Simulation summary

[r2SCAN+rVV10] rhombohedral KZrTe2 (space group R-3m, No. 166), (01-12) surface plane: γ_surf = 0.52 J/m²
[PBE] cubic CdPdTe (space group F-43m, No. 216), (100) surface plane, a different cut: γ_surf = 0.54 J/m²
[r2SCAN+rVV10] tetragonal LiCoAs (space group P4/nmm, No. 129), (001) surface plane, NM calculation: γ_surf = 0.58 J/m²
[r2SCAN] tetragonal Pd4P (space group P-421c, No. 114), (110) surface plane: γ_surf = 1.40 J/m²